Computed values

formula, case, functional, remark, isotropic ²⁷Al hyperfine coupling a [MHz], axial ²⁷Al hyperfine coupling b (A∥ = a + 2b) [MHz]
wurtzite AlN, "W incorporated on the Al sublattice (W_{Al}), charge +1, spin 1, about C3v symmetry, nucleus: Al with 4 N at 1.89 to 1.91 Å, 3.26 Å from the atom with the most spin, mean of 3 alike", DD-PBE0 on HSE06 geometries, the isotropic part lacks core polarization, 9.66, 1.01
α-Al2O3, "Zn-H pair (Zn_{Al}–H_{i}), charge +2, spin 1, about C1 symmetry, nucleus: Al with 6 O at 1.83 to 2.02 Å, 2.0 Å from the atom with the most spin", HSE06 hybrid DFT, the isotropic part lacks core polarization, -12.6, -0.48